* CsRbZrTe3 in Pbcm: r2SCAN volumetric mass density 4.32 g/cm^3, decomposition energy ΔEd (compound minus competing phases) 7 meV/atom, cohesive energy Ec 3.58 eV/atom